W₂LiO₄I₂Br₃ [P-1, No. 2] / r²SCAN+rVV10 / calculated Eg (direct) 0.25 eV
lanthanum copper oxide La₂Cu₂O₅ [P4₂/m, No. 84], temperature: 300 / Boltzmann equation in PET-OMat, on a structure that the potential relaxed and DFT didn't / mean ratio of phonon linewidth to phonon frequency at 300 K from the Boltzmann equation with MLIP force constants 2.41 % / proportion of lattice thermal conductivity due to interband phonon tunnelling at 300 K (Boltzmann transport, machine-learned interatomic potential) 9.80 % / relative contribution of four-phonon processes to the scattering of heat-carrying modes at 300 K, from the Boltzmann transport equation with a machine-learned potential 5.4 % / κ-weighted median phonon MFP (MLIP, BTE, 300 K) 29.7 nm
Nb₂CH [P-3m1, No. 164] / DFT-PBEsol / calculated density 7.83 g/cm³ / energy relative to the most stable decomposition products 12 meV per atom / total DOS at the Fermi energy 0.26 per eV per atom
Ge₃Ir₂Te₃ [R-3, No. 148] / r²SCAN+rVV10 / formation energy from the elements -0.36 eV/atom
sodium magnesium hydride NaMgH₃ [Pnma, No. 62] / DFT-r2SCAN / bulk modulus B0 41 GPa
aluminum titanium niobium nitride AlTi₃Nb₂N₃ [P4/mmm, No. 123] / DFT-r2SCAN / atomic volume 12.3 Å^3/atom
zinc gallium aluminum oxide Zn₂Ga₃AlO₈ [R-3m, No. 166], temperature: 300 / Boltzmann equation in PET-MAD, on a structure that the potential relaxed and DFT didn't / average phonon thermal conductivity at 300 K from Boltzmann transport with an ML potential 20.89 W/m-K / directionally averaged lattice thermal conductivity κL of the isotopically pure crystal at 300 K from the phonon BTE with an ML potential 21.36 W/m-K / mean ratio of phonon linewidth to phonon frequency at 300 K from the Boltzmann equation with MLIP force constants 1.45 % / proportion of lattice thermal conductivity due to interband phonon tunnelling at 300 K (Boltzmann transport, machine-learned interatomic potential) 3.26 % / relative contribution of four-phonon processes to the scattering of heat-carrying modes at 300 K, from the Boltzmann transport equation with a machine-learned potential 3.4 % / κ-weighted median phonon MFP (MLIP, BTE, 300 K) 119.1 nm
TaBe₃BO₇ [R3m, No. 160] / DFT-r2SCAN / atomic volume 9.1 Å^3/atom
Y4Ni3Zn [Pmm2] / r²SCAN with the coupling to phonons / γ (r2SCAN, with SOC correction if any) 19.11 mJ/(mol K²)
magnesium titanium tungsten nitride MgTi₂WN₄ [P6₃/mmc, No. 194] / DFT-r2SCAN / calculated density 7.61 g/cm³ / energy relative to the most stable decomposition products 236 meV per atom / cohesion energy 6.05 eV/atom / total DOS at the Fermi energy 0.41 per eV per atom
Be₅Se₄S [P-4m2, No. 115] / r²SCAN+rVV10 / formation energy from the elements -0.99 eV/atom
HBO [Pmmn, No. 59] / HSE06+D3 / magnetic moment 0.00 μ_B/atom
hafnium vanadium oxide HfV₃O₈ [Pc, No. 7] / r²SCAN+U / formation energy from the elements -2.81 eV/atom
tantalum aluminum boride TaAlB₄ [P6/mmm, No. 191] / DFT-r2SCAN / magnetic moment 0.00 μ_B/atom
ScMnCo₄Al₂ intermetallic [P4/mmm, No. 123], double counting: fixed, bands: r2scan, kelvin: 600 / r²SCAN+DMFT at 600 K with a fixed double counting (remark: sensitive to the assumed scattering) / S²σ (paramagnetic, DMFT, T = 600 K) 3.7 μW/(cm K²)
MgTe [P63/mmc] / r²SCAN+rVV10 / G 30 GPa / elastic modulus (E) 75 GPa
Sn₅TlIr₄TiSc₄Li₅ [I-4, No. 82] / r²SCANh / calculated band gap in the presence of spin-orbit coupling 1.48 eV / calculated density 8.91 g/cm³ / energy relative to the most stable decomposition products 6 meV per atom
cesium vanadium tungsten oxide CsVWO₆ [Cc, No. 9] / DFT-r2SCAN / calculated Eg (direct) 3.00 eV
TeSeO₄ [Cc, No. 9] / HSE06, on the structure from r²SCAN+rVV10 / optical dielectric constant ε∞ calculated with HSE06 4.23
barium osmium boride BaOs₄B₄ [P4₂/n, No. 86] / r²SCAN, with independent particles / k (film, λ = 193 nm) 1.91 / index of refraction of the film at 193 nm 1.78 / thickness giving an optical density (OD) of 3 at a wavelength of 193 nm 56 nm
cesium indium arsenide Cs₃InAs₂ [P2₁/c, No. 14] / r²SCAN+rVV10 / magnetic moment 0.00 μ_B/atom
spinel Co3Se4 [Fd-3m] / DFT-r2SCAN (remark: the magnetic order is undecided) / magnetic moment 0.00 μ_B/atom
Li5NbO5 [C2/m] / DD-r²SCANH with spin-orbit coupling / calculated E_gap 5.95 eV
manganese iron nickel boride MnFeNi₂B₄ [Pm, No. 6] / DFT-r2SCAN / G 145 GPa / elastic modulus (E) 360 GPa
lanthanum lead oxide LaPb₃O [P4/nmm, No. 129] / DFT-r2SCAN / G 21 GPa / elastic modulus (E) 54 GPa
rubidium silver hydride RbAgH₃ [I4/mmm, No. 139] / r²SCAN+rVV10 / mean refractive index change per unit pressure 292.71 10⁻³ per GPa / maximum stress-optic constant C 1355.4 per TPa / maximum M2 (longitudinal acoustic mode) 13901.6 10⁻¹⁵ s³/kg / highest value of the Brillouin figure n⁷p²/(ρv) 89338.2 10⁻⁹ m² s/kg
thallium copper hafnium telluride TlCuHfTe₃ [P2₁/m, No. 11] / r²SCAN+rVV10 / energy relative to the most stable decomposition products -5 meV per atom
magnesium mercury telluride Mg₂HgTe₃ [I-4m2, No. 119] / DFT-HSE06 / hole Fermi surface complexity factor (HSE06) 1.2 / HSE06 hole effective mass along the lightest direction 0.66 m_e / HSE06 hole effective mass along the heaviest direction 0.83 m_e / minimum vertical separation between the two highest valence bands near the VBM (HSE06) 0.03 eV / assured hole Fermi surface complexity factor (HSE06) 1.2 / assured hole density-of-states effective mass (HSE06) 0.78 m_e
sodium bismuth selenide NaBiSe₂ [P4₁2₁2, No. 92] / r²SCAN+rVV10 / magnetic moment 0.00 μ_B/atom
Ag₂SiO₃ [Cmc2₁, No. 36] / DFT-r2SCAN / formation energy from the elements -1.55 eV/atom
magnesium mercury zinc phosphide MgHgZnP₂ [I4₁/acd, No. 142] / DFT-r2SCAN / atomic volume 21.3 Å^3/atom
Ni₄VO₈PF₂ [P2₁, No. 4] / r²SCAN+U / maximum magnetic moment on an individual atom 1.71 μB / magnetization 0.00 T / lowest energy among non-FM spin configurations, referenced to FM -8 meV per magnetic atom